Computed values

DFT (PBE) predicts that Hf₃ZrS₇Se in No. 8 has a calculated minimum direct energy gap of 0.709 eV.
HSE06@PBE gives a free-standing 2D crystal of Sn₃S₄Se₂ (remark: doubtful) an electron affinity χ of 4.8 eV.
PBE+D3 predicts that MgCdZn2O4 in I4/mmm has a hole eff. mass (directional harmonic avg.) of 0.700 mₑ and a ΔE vs. P4/mmm order of -0.643 meV atom⁻¹.
DFT (PBE) gives SbFeO3 in R3m an average electron effective mass of 3.16 mₑ.
optB88-vdW predicts that a sheet of Ga6TeSe2S3 (+0.8% uniaxial strain along a shortest lattice vector) (remark: doubtful) has an electron affinity χ of 4.2 eV.
PET-OMAD-S (machine-learned potential) predicts that ScGaN₂ in No. 156 has a cell volume per atom of 10 Å^3/atom.
PBE+D3(BJ) gives Nb₂WMoS₈ in No. 156 (remark: doubtful) a density of states N(E) averaged over approximately EF ± 0.4 eV of 0.349 states/eV per atom.
DFT (PBEsol) gives CuPt-ordered InGaSb2 in R3m a cell volume per atom of 32 Å^3/atom.
Stillinger-Weber (force field) gives HgCd₃S₂Se₂ in No. 156 a polycrystalline shear modulus in the Voigt-Reuss-Hill approximation of 31.60 GPa, a VRH-averaged elastic modulus E of 80.29 GPa, an elastic modulus C11 of 103.2 GPa, an elastic modulus C12 of 38.47 GPa, an elastic modulus C13 of 33.75 GPa and an elastic modulus C33 of 106.2 GPa.
LAK gives AuMg₃ in No. 187 a density of states N(E) averaged over approximately EF ± 0.2 eV of 0.328 states/eV per atom and an average electron speed at the Fermi level of 8.901 10⁵ m/s.
LAK predicts that Ni3Sn2Sb2 in C2/m has a density of states N(E) averaged over approximately EF ± 0.2 eV of 0.375 states/eV per atom.
GFN1-xTB (tight binding) predicts that AlB₃P₄ in No. 215 (+1.5% uniaxial strain along [111]) has a calculated minimum direct energy gap of 0.441 eV.
revPBE predicts that ZrTiSi₄ in No. 22 has a density of states N(E) averaged over approximately EF ± 0.2 eV of 0.357 states/eV per atom.
DFT (PBEsol) predicts that TaRuAlCo in No. 47 has a crystal density of 11.22 g/cm^3, a mean nearest-neighbor separation of 2.595 Å, an a of 3.061 Å, a length of lattice vector b of 4.191 Å, a c lattice constant of 4.245 Å and a mean distance between the aluminum site and the 12 closest atoms of 2.732 Å.
PBE0@PBE predicts that SnGeSi2O8 in C2 has a calculated electronic band gap of 6.1 eV.
MACE-MPA-0 (machine-learned potential) predicts that Na₄Au₃ in No. 65 (-0.5% biaxial strain in the (001) plane) has an E_strain of 0.153 meV atom⁻¹ and an average of the two in-plane principal stresses (tension taken as positive) of -0.218 GPa.